Calculated properties

When Ni₃InGaS₂ [R3̄m] is calculated with r2SCAN meta-GGA, the lowest principal value of ρe-ph at 300 K from the r2SCAN functional is 22.14 micro-ohm cm, the resistivity anisotropy ρ_max/ρ_min (r2SCAN) is 1.58, the phonon-limited resistivity at 77 K from the Ziman formula (r2SCAN) is 4.27 micro-ohm cm, the phonon-limited temperature coefficient of resistivity α (r2SCAN, 300 K) is 0.37 % per K, the electron mean free time in the Drude model at 300 K is 19.5 fs and the ħω_p (r²SCAN) is 3.15 eV. When BaHg [Pm3̄m] is calculated with r2SCAN meta-GGA, the lowest principal value of ρe-ph at 300 K from the r2SCAN functional is 23.05 micro-ohm cm, the resistivity anisotropy ρ_max/ρ_min (r2SCAN) is 1, the phonon-limited resistivity at 77 K from the Ziman formula (r2SCAN) is 5.45 micro-ohm cm, the phonon-limited temperature coefficient of resistivity α (r2SCAN, 300 K) is 0.337 % per K, the r2SCAN Drude scattering time τ at 300 K is 8.5 fs and the ħω_p (r²SCAN) is 4.99 eV.